Relaxed structures from a DFT study of the asymmetric 90° grain boundary (-7 -4 5)/(1 -2 1) in θ-CuAl2

They can include metastable forms and reference structures, such as a clean host or a free molecule. Learned potentials proposed many of the starting structures, and made any amorphous part.

A form of the boundary (220 Al and 110 Cu atoms), relaxed in r2SCAN:
330
Lattice="9.7691 0 0.0078 -2.8022 15.0747 -0.0087 -1.1987 1.2784 32.3833" pbc="T T T"
Al 7.737 8.811 0.119
Cu 3.539 12.276 0.104
Al 2.32 6.894 0.279
Al -2.021 11.922 0.259
Al 2.307 10.044 0.395
Cu 6.522 6.564 0.464
Al 1.096 12.591 0.715
Cu 9.487 0.89 0.763
Al 5.41 10.695 0.819
Al 3.944 0.547 0.922
Cu -0.167 10.343 0.961
Al 5.445 13.752 0.996
Al 7.042 1.228 1.388
Cu 2.862 4.603 1.367
Al -1.217 14.423 1.446
Al 7.069 4.274 1.533
Cu 3.009 14.088 1.614
Al 1.632 2.363 1.657
Al 0.387 4.915 1.919
Cu 5.937 8.405 1.883
Al 0.374 8.043 2.005
Al 4.719 3.026 2.096
Al 4.744 6.132 2.215
Cu 8.953 2.696 2.263
Al 3.474 8.681 2.403
Cu -0.717 12.166 2.441
Al 7.828 6.788 2.617
Al 3.508 11.841 2.62
Al 7.8 9.947 2.716
Cu 2.263 6.423 2.773
Al 1.149 10.576 3.087
Al 6.611 12.492 3.096
Cu 5.242 0.78 3.162
Al 9.478 0.471 3.33
Cu 5.35 10.261 3.3
Al 1.221 13.602 3.374
Cu 8.375 4.519 3.715
Al 2.787 1.141 3.774
Al 2.795 4.159 3.895
Al 4.318 14.315 3.851
Al 7.173 2.262 4.045
Cu -1.242 13.989 3.957
Cu 1.656 8.271 4.139
Al 5.907 4.804 4.253
Al 5.914 7.963 4.339
Al 0.462 2.931 4.52
Al 0.468 5.996 4.547
Cu 4.683 2.605 4.636
Al -0.823 8.569 4.693
Cu 4.785 12.08 4.842
Al 3.583 6.676 4.925
Al 3.42 9.942 4.859
Al -0.773 11.706 4.95
Cu 7.771 6.373 5.135
Cu 1.019 10.139 5.527
Al 6.68 10.472 5.471
Al 2.368 12.422 5.529
Cu 1.039 0.709 5.602
Al 5.353 0.451 5.674
Al 6.721 13.558 5.711
Cu 4.115 4.45 6.077
Al 0.052 14.116 6.064
Al 8.33 1.057 6.205
Al 8.319 4.075 6.192
Al 2.941 2.257 6.492
Al 1.594 7.653 6.531
Cu 4.333 13.908 6.499
Cu 7.133 8.217 6.575
Al 1.661 4.719 6.662
Al 4.613 8.645 6.735
Al 5.996 2.913 6.839
Al 5.936 5.977 6.766
Cu 0.421 2.559 7.198
Al -0.771 9.746 7.188
Al -0.775 6.537 7.319
Al 4.913 11.617 7.279
Cu 0.599 11.872 7.32
Cu 3.532 6.396 7.489
Al 2.37 10.018 7.518
Cu 1.986 14.061 7.507
Al -1.881 12.262 7.757
Al 1.507 0.413 8.058
Cu 6.61 0.777 8.123
Cu 6.608 10.075 8.054
Al 4.188 4.082 8.62
Cu 5.592 7.791 8.656
Cu 0.58 8.213 8.685
Al 4.157 1.174 8.826
Al -0.657 4.11 8.803
Al 2.769 12.102 8.89
Al 5.024 13.845 8.988
Al 8.939 1.238 9.098
Al 1.71 5.826 9.161
Al 0.22 13.544 9.221
Al 6.718 5.716 9.296
Al 2.984 8.193 9.344
Cu 4.407 10.157 9.338
Al 1.817 2.818 9.404
Al 7.891 8.404 9.365
Al 6.55 2.887 9.579
Al 0.332 10.546 9.581
Cu -2.279 13.905 9.679
Cu -0.631 6.344 9.843
Cu 2.619 14.278 9.849
Cu 4.27 6.227 9.894
Al 6.361 11.718 10.039
Cu 2.987 4.516 10.901
Al 1.792 0.538 11.033
Cu 7.927 4.578 11.022
Cu 1.522 12.287 11
Al 5.413 8.129 11.13
Al 6.828 0.574 11.211
Al 0.591 8.076 11.204
Al 4.237 2.337 11.346
Al 2.837 10.073 11.418
Al 4.012 12.706 11.445
Al -0.668 2.403 11.463
Al -1.017 12.608 11.521
Al 0.577 5.004 11.608
Al -2.013 9.956 11.555
Al 5.41 4.975 11.677
Al 6.358 14.483 11.848
Al 2.936 6.916 11.915
Al 7.776 6.968 11.92
Cu 5.293 10.541 11.932
Al 1.332 14.581 11.948
Cu 1.78 2.838 12.039
Cu 6.65 2.876 12.115
Cu 0.396 10.465 12.079
Cu 4.126 8.762 13.233
Cu 0.6 1.176 13.274
Cu 5.475 1.173 13.306
Cu -0.729 8.708 13.3
Al 6.478 12.174 13.425
Al 3.021 4.594 13.481
Al 7.932 4.597 13.542
Al 1.634 12.179 13.504
Al 0.511 6.559 13.822
Al 5.385 6.602 13.813
Al -0.948 14.092 13.771
Al 3.948 14.081 13.787
Al 3.037 1.599 13.885
Al 7.927 1.594 13.925
Al 1.7 9.163 13.895
Al 6.537 9.164 13.879
Al 0.521 3.514 14.228
Al 5.39 3.527 14.242
Al -0.92 11.06 14.21
Al 4.007 11.082 14.169
Cu 2.946 6.992 14.43
Cu 7.827 6.992 14.448
Cu 6.388 14.522 14.422
Cu 1.499 14.527 14.463
Cu 1.765 5.253 15.607
Cu 6.642 5.268 15.613
Cu 0.318 12.792 15.585
Cu 5.214 12.793 15.583
Al 0.669 1.19 15.82
Al 5.574 1.173 15.839
Al -0.705 8.716 15.841
Al 4.15 8.746 15.805
Al 3.022 3.113 16.144
Al 1.596 10.643 16.146
Al 6.476 10.646 16.122
Al 7.912 3.115 16.167
Al 4.198 5.697 16.238
Al -2.118 13.224 16.218
Al 2.772 13.226 16.24
Al -0.682 5.693 16.262
Al 6.499 7.623 16.544
Al 0.22 15.166 16.546
Al 1.644 7.593 16.579
Al 5.125 15.15 16.565
Cu 0.58 3.546 16.801
Cu 5.476 3.547 16.8
Cu -0.848 11.071 16.771
Cu 4.029 11.086 16.777
Cu 4.295 1.812 17.922
Cu -2.033 9.347 17.937
Cu -0.594 1.818 17.963
Cu 2.848 9.348 17.954
Al 0.404 12.812 18.143
Al 1.787 5.258 18.216
Al 6.714 5.28 18.175
Al 5.273 12.825 18.157
Al -0.743 7.176 18.505
Al 4.094 7.176 18.49
Al -2.133 14.745 18.459
Al 2.757 14.74 18.499
Al 6.742 2.247 18.613
Al 1.846 2.258 18.598
Al 0.409 9.737 18.572
Al 5.283 9.78 18.563
Al -2.138 11.742 18.843
Al 4.16 4.16 18.881
Al 2.773 11.745 18.904
Al -0.684 4.166 18.96
Cu 6.523 7.631 19.084
Cu 0.319 15.167 19.079
Cu 5.194 15.163 19.111
Cu 1.668 7.577 19.151
Cu 5.398 5.874 20.306
Cu -0.856 13.463 20.27
Cu 4.014 13.501 20.346
Al 4.462 1.758 20.437
Al -0.564 1.857 20.536
Cu 0.501 5.798 20.453
Al -1.982 9.371 20.465
Al 2.858 9.424 20.47
Al 0.384 11.364 20.708
Al 7.807 6.384 20.829
Al 5.218 11.335 20.777
Al 1.782 3.634 20.939
Al 6.811 3.731 20.864
Al 6.462 13.936 20.921
Al 2.957 6.266 20.966
Al 1.557 14.003 21.039
Al 5.203 8.264 21.181
Al -1.034 15.765 21.173
Al 0.381 8.211 21.255
Cu 4.272 4.052 21.385
Cu -2.133 11.761 21.363
Al 4.002 15.801 21.352
Cu 2.807 11.823 21.483
Al -0.567 4.621 22.345
Cu 3.175 2.061 22.536
Cu 6.425 9.995 22.541
Cu 1.524 10.112 22.491
Cu 8.073 2.434 22.706
Al 5.462 5.793 22.804
Al -0.756 13.453 22.805
Cu 1.387 6.182 23.046
Al -2.097 7.936 23.02
Al 2.81 8.146 23.041
Al 3.977 13.521 22.981
Al -0.924 10.623 23.088
Al 5.574 2.795 23.164
Al 4.084 10.513 23.223
Al -3.145 15.101 23.287
Al 0.77 2.494 23.397
Al 3.025 4.237 23.495
Al 6.451 12.23 23.582
Al 1.637 15.165 23.558
Cu 5.214 8.127 23.699
Cu 0.202 8.548 23.728
Al 1.606 12.257 23.765
Cu -0.814 6.264 24.331
Cu -0.816 15.562 24.261
Al 4.287 15.926 24.327
Al 7.675 4.078 24.628
Cu 3.808 2.278 24.878
Al 3.424 6.322 24.867
Cu 2.262 9.943 24.896
Cu 5.195 4.468 25.065
Al 0.881 4.722 25.105
Al 6.569 9.803 25.065
Al 6.565 6.593 25.197
Cu 5.373 13.78 25.186
Al -0.202 13.426 25.546
Al 1.181 7.694 25.65
Al -0.142 10.362 25.618
Al 4.133 11.62 25.723
Cu -1.339 8.122 25.81
Cu 1.461 2.431 25.886
Al 4.2 8.686 25.854
Al 2.853 14.082 25.892
Al -2.525 12.264 26.192
Al -2.536 15.282 26.179
Al 5.742 2.224 26.321
Cu 1.679 11.889 26.307
Al -0.927 2.782 26.674
Al 0.441 15.888 26.71
Cu 4.755 15.63 26.783
Al 3.426 3.917 26.856
Al -0.886 5.868 26.914
Cu 4.775 6.2 26.857
Cu -1.977 9.966 27.25
Al 6.567 4.633 27.435
Cu 1.009 4.259 27.542
Al 2.374 6.397 27.526
Al 2.211 9.664 27.46
Al 6.617 7.77 27.692
Cu 1.111 13.734 27.749
Al 5.326 10.343 27.837
Al 5.332 13.408 27.865
Al -0.12 8.376 28.046
Al -0.113 11.535 28.132
Cu 4.138 8.069 28.245
Al -1.379 14.077 28.339
Cu 7.036 2.35 28.428
Al 1.476 2.025 28.534
Al 2.999 12.18 28.489
Al 3.007 15.198 28.611
Cu -2.581 11.821 28.67
Al 4.573 2.737 29.011
Cu 0.444 6.078 29.085
Al -3.684 15.868 29.055
Cu 0.552 15.56 29.223
Al -0.817 3.848 29.289
Al 4.645 5.763 29.298
Cu 3.531 9.916 29.612
Al -2.006 6.392 29.669
Al 2.286 4.499 29.765
Al -2.034 9.551 29.767
Cu 6.511 4.173 29.943
Al 2.32 7.658 29.982
Cu -3.159 13.644 30.122
Al 1.05 10.207 30.169
Al 1.075 13.313 30.289
Al 5.42 8.296 30.38
Cu -0.143 7.934 30.502
Al 5.407 11.424 30.466
Al 4.162 13.976 30.727
Cu 2.785 2.252 30.77
Al 7.011 1.917 30.939
Al -1.275 12.065 30.851
Cu 2.932 11.736 31.018
Al -1.248 15.111 30.996
Al 0.349 2.588 31.389
Cu 5.961 5.996 31.424
Al 1.85 15.792 31.463
Al 0.384 5.644 31.566
Cu -3.692 15.449 31.621
Al 4.698 3.748 31.67
Cu -0.728 9.775 31.921
Al 3.487 6.296 31.99
Al 7.815 4.417 32.126
Al 3.474 9.445 32.105
Cu 2.255 4.063 32.281
Al -1.943 7.528 32.265

A form of the boundary (212 Al and 106 Cu atoms), relaxed in r2SCAN:
318
Lattice="9.7691 0 0.0044 -2.8022 15.0747 -0.0088 -2.7268 -6.3687 31.1311" pbc="T T T"
Al 2.894 8.808 0.168
Cu -1.309 12.25 0.154
Al 7.2 6.918 0.271
Al 2.911 11.911 0.323
Cu 1.622 6.569 0.417
Al 7.233 10.021 0.44
Cu 4.59 0.893 0.736
Al 6.003 12.566 0.764
Al 8.808 0.554 0.899
Al 0.57 10.679 0.856
Cu 4.78 10.338 1.041
Al 0.585 13.733 1.038
Al 2.131 1.213 1.312
Cu 7.701 4.635 1.321
Al 2.141 4.29 1.45
Al 3.661 14.394 1.476
Al 6.478 2.396 1.598
Cu -1.875 14.058 1.629
Al 5.242 4.935 1.869
Cu 1.081 8.401 1.883
Al -0.201 3.063 2.03
Al 5.281 8.064 2.075
Cu 4.014 2.694 2.194
Al -0.176 6.168 2.163
Al -1.368 8.715 2.482
Cu 4.205 12.126 2.536
Al 2.942 6.805 2.57
Al -1.33 11.821 2.697
Cu 7.136 6.481 2.756
Al 3.004 9.849 2.806
Cu 0.344 0.798 3.086
Al 1.743 12.477 3.13
Al 6.086 10.568 3.24
Al 4.547 0.438 3.275
Cu 0.533 10.242 3.336
Al 6.115 13.623 3.418
Cu 3.431 4.533 3.606
Al 7.642 1.086 3.654
Al 7.633 4.226 3.831
Al 2.209 -0.791 3.884
Al 2.215 2.277 3.963
Cu 3.626 13.945 4.002
Al 0.981 4.849 4.186
Cu 6.58 8.325 4.219
Al 5.308 2.947 4.374
Al 5.333 6.051 4.441
Al 1.051 7.937 4.385
Cu -0.26 2.647 4.532
Al -1.27 6.718 4.905
Cu -0.01 12.06 4.945
Cu 2.873 6.398 5.049
Al 4.168 8.614 4.962
Al -1.346 9.892 5
Al 4.292 11.79 5.029
Al 1.794 10.375 5.432
Al 0.28 0.31 5.545
Cu 5.851 0.697 5.459
Al -2.508 12.405 5.565
Cu 6.06 10.172 5.868
Al 1.886 13.584 5.852
Al 3.391 0.962 6.025
Al 3.403 4.096 6.037
Cu -0.841 4.495 6.022
Al 7.73 -0.829 6.226
Al 7.667 2.256 6.173
Cu 2.158 -1.201 6.563
Al 6.545 4.758 6.576
Al 6.782 7.916 6.624
Al 0.971 2.713 6.669
Al 1.05 5.978 6.728
Cu 2.362 8.131 6.739
Cu 4.641 6.352 6.84
Cu 5.219 2.601 6.882
Cu 3.692 10.377 6.866
Al -0.175 8.662 7.005
Al 0.461 11.758 7.403
Cu 5.544 12.082 7.489
Cu -1.298 6.426 7.563
Al 5.907 0.34 8.002
Al 4.576 8.429 8.049
Cu 2.186 4.231 8.129
Al 1.006 0.278 8.173
Al 3.099 12.515 8.212
Al 6.785 10.08 8.356
Al -1.9 12.554 8.45
Al 3.397 2.001 8.55
Al -0.407 4.409 8.602
Al 1.949 9.846 8.6
Al 8.337 1.852 8.657
Al 4.634 4.409 8.655
Al 3.533 -0.945 8.786
Al 2.907 6.423 8.772
Al 6.317 6.402 8.838
Al 8.239 -0.941 8.972
Cu 0.713 7.479 8.993
Cu -0.523 10.241 9.041
Cu 0.99 2.481 9.23
Cu 5.99 2.508 9.227
Cu 4.347 10.491 9.208
Al -1.626 8.171 9.656
Cu 4.685 0.739 10.28
Cu 3.23 8.435 10.262
Cu -0.174 0.747 10.41
Al 0.733 11.85 10.448
Al 2.263 4.176 10.606
Al 7.079 4.228 10.558
Al 5.73 11.84 10.602
Al 5.918 -1.447 10.733
Al 1.021 -1.408 10.849
Al -0.421 6.026 10.818
Al 5.665 8.896 10.784
Al 2.251 1.191 10.998
Al 7.084 1.193 11.034
Al 4.501 6.24 10.97
Al 0.753 8.925 11.031
Al -1.699 10.698 11.227
Al -0.331 3.106 11.303
Al 4.609 3.096 11.288
Cu 1.997 6.638 11.3
Cu 6.954 6.697 11.291
Al 3.068 10.75 11.302
Cu 3.471 -0.95 11.428
Cu 8.324 -0.935 11.504
Cu 0.906 4.896 12.619
Cu 5.787 4.919 12.648
Cu 4.358 12.435 12.685
Cu -0.516 12.461 12.665
Al 3.274 8.339 12.817
Al -1.614 8.365 12.762
Al -0.169 0.773 12.935
Al 4.709 0.787 12.866
Al 5.628 10.253 13.143
Al 2.169 2.734 13.213
Al 7.058 2.768 13.207
Al 0.747 10.355 13.222
Al -0.163 -2.226 13.306
Al 4.736 -2.192 13.269
Al -1.564 5.341 13.253
Al 3.315 5.315 13.269
Al 0.749 7.244 13.541
Al 5.665 7.259 13.536
Al 2.203 -0.294 13.622
Al 7.061 -0.288 13.631
Cu -0.269 3.171 13.839
Cu 4.61 3.158 13.825
Cu -1.703 10.706 13.787
Cu 3.194 10.702 13.825
Cu -2.877 8.967 14.937
Cu 1.997 8.961 14.932
Cu -1.455 1.443 15.012
Cu 3.443 1.429 15.003
Al 2.353 -2.637 15.201
Al 7.231 -2.635 15.222
Al 0.957 4.913 15.187
Al 5.836 4.903 15.182
Al -0.19 -0.699 15.537
Al 4.698 -0.714 15.547
Al -1.613 6.82 15.485
Al 3.259 6.822 15.486
Al 0.995 1.869 15.643
Al 5.867 1.87 15.644
Al -0.443 9.405 15.582
Al 4.444 9.389 15.592
Al -1.582 3.787 15.947
Al 3.297 3.778 15.942
Al -2.977 11.326 15.907
Al 1.901 11.327 15.928
Cu 5.709 7.247 16.117
Cu 0.811 7.261 16.126
Cu 2.257 -0.271 16.197
Cu 7.131 -0.277 16.192
Cu 1.06 -2.012 17.304
Cu 5.957 -2.016 17.342
Cu -0.356 5.533 17.304
Cu 4.523 5.52 17.29
Al -2.807 8.978 17.498
Al 2.051 8.985 17.507
Al -1.411 1.431 17.593
Al 3.505 1.447 17.589
Al 4.417 10.916 17.823
Al 3.507 -1.665 17.907
Al 5.818 3.349 17.877
Al 0.939 3.376 17.86
Al -2.804 5.922 17.922
Al 2.085 5.956 17.916
Al -0.482 10.882 17.861
Al -1.374 -1.563 17.986
Al 4.423 7.918 18.194
Al 0.98 0.351 18.312
Al -0.455 7.904 18.264
Cu -0.104 -3.745 18.444
Al 5.868 0.325 18.367
Cu 4.77 -3.771 18.465
Cu -1.533 3.772 18.482
Cu 3.348 3.795 18.51
Cu -4.07 9.626 19.625
Cu 0.783 9.64 19.701
Al 1.186 -2.06 19.827
Cu -2.7 1.993 19.838
Cu 2.257 2.052 19.829
Al -0.355 5.594 19.841
Al 4.585 5.584 19.826
Al 5.953 -2.008 19.903
Al 3.501 -0.234 20.098
Al -2.83 7.497 20.095
Al 2.003 7.5 20.132
Al -0.247 2.451 20.159
Al -1.411 -0.206 20.345
Al 4.675 2.664 20.311
Al 3.233 10.098 20.281
Al -1.664 10.138 20.396
Al -1.476 -3.15 20.527
Al 1.991 4.515 20.523
Al -2.825 4.463 20.571
Al 3.521 -3.159 20.681
Cu 4.428 7.944 20.719
Cu -0.431 7.951 20.849
Cu 1.024 0.256 20.868
Al 5.88 0.519 21.474
Cu -0.093 -1.8 21.921
Cu -1.736 6.182 21.903
Cu 3.264 6.21 21.899
Cu 4.777 -1.551 22.088
Cu 3.541 1.211 22.136
Al -3.985 9.632 22.157
Al -2.063 2.289 22.291
Al 0.721 9.635 22.343
Al 1.347 2.267 22.357
Al 2.305 -1.155 22.529
Al -0.38 4.281 22.475
Al 4.661 4.282 22.527
Al -4.083 6.839 22.472
Al 0.857 6.689 22.579
Al 6.154 -3.863 22.679
Al -2.531 -1.39 22.773
Al 1.155 -3.824 22.917
Cu 2.068 4.46 23
Al 3.248 8.412 22.956
Al -0.322 0.261 23.08
Al -1.653 8.351 23.127
Cu -1.29 -3.392 23.64
Cu 5.552 2.264 23.566
Al 3.793 -3.068 23.726
Al 4.429 0.029 24.124
Cu -0.965 6.089 24.247
Cu 0.562 -1.686 24.263
Cu -0.387 2.339 24.289
Cu 1.892 0.559 24.39
Al 3.204 2.713 24.401
Al -2.528 0.775 24.505
Al 3.283 5.977 24.46
Al -2.291 3.932 24.553
Cu 2.096 9.891 24.567
Al -3.476 9.519 24.903
Al -3.413 6.435 24.956
Cu 5.095 4.195 25.107
Al 0.851 4.595 25.092
Al 0.863 7.728 25.105
Al 2.368 -4.893 25.277
Cu -1.806 -1.482 25.261
Al 6.762 -3.715 25.564
Al 3.974 8.381 25.584
Al 2.46 -1.685 25.697
Cu -1.597 7.993 25.67
Al -0.038 -3.1 26.1
Al 5.6 -1.201 26.129
Cu 1.381 2.293 26.08
Cu 4.264 -3.37 26.184
Al 0.086 0.077 26.168
Al 5.524 1.972 26.224
Cu 4.514 6.044 26.597
Al 3.203 0.754 26.744
Al -1.079 2.64 26.689
Al -1.054 5.743 26.755
Cu -2.326 0.365 26.911
Al 3.273 3.841 26.943
Cu 0.628 -5.254 27.127
Al 2.039 6.414 27.166
Al 2.045 9.481 27.245
Al -3.379 4.465 27.298
Cu 0.823 4.158 27.524
Al -3.388 7.604 27.475
Al -1.861 -4.933 27.711
Cu 3.721 -1.552 27.793
Al -1.832 -1.877 27.889
Al -0.293 8.253 27.854
Al 2.511 -3.786 27.999
Cu 3.91 7.893 28.043
Al 1.25 -1.158 28.323
Al 5.584 -3.13 28.433
Cu -2.882 2.21 28.374
Cu 0.049 -3.436 28.593
Al 5.622 -0.024 28.647
Al 1.312 1.886 28.559
Cu 0.24 5.996 28.935
Al 4.43 2.522 28.966
Al -1.027 0.626 29.054
Al 4.455 5.628 29.1
Cu 3.173 0.29 29.246
Al -0.988 3.756 29.26
Cu 6.129 -5.368 29.5
Al -2.224 6.295 29.531
Al 0.593 -5.704 29.653
Al 2.113 4.4 29.679
Cu -3.447 4.055 29.808
Al 2.123 7.478 29.817
Al 3.669 -5.043 30.091
Cu -0.526 -1.647 30.088
Al -4.554 8.136 30.23
Al 3.684 -1.989 30.273
Al -1.749 -3.876 30.365
Cu -0.336 7.798 30.393
Al -2.979 -1.33 30.689
Cu 2.632 2.122 30.712
Al 1.343 -3.22 30.806
Al -2.946 1.773 30.858
Cu 5.563 -3.56 30.975
Al 1.36 -0.118 30.961
